First-principles data

According to r2SCAN + spin-orbit coupling, p-type conduction in Mg2GeO4 in Pnma has a S at carrier concentration 1e+18 cm⁻³ and T = 300 K of 654 uV/K, a S at carrier concentration 1e+19 cm⁻³ and T = 300 K of 457 uV/K, a S at carrier concentration 1e+20 cm⁻³ and T = 300 K of 267 uV/K and a S at carrier concentration 1e+21 cm⁻³ and T = 300 K of 112 uV/K. At the r2SCAN meta-GGA level, Hf2N2Se in P63/mmc shows a phonon cutoff frequency of 699 cm⁻¹, a highest LO phonon frequency at Γ of 665 cm⁻¹, an arithmetic mean of the phonon frequencies of 312 cm⁻¹, a TD derived from the average phonon frequency of 598 K, a max. phononic bandgap width of 154 cm⁻¹ and an energy of zero-point lattice vibrations of 58.0 meV atom⁻¹.